{"formula": "tetragonal Ba2SrIn", "sg": "#123", "xc": "DFT-PBEsol", "formation energy [eV per atom]": -0.24}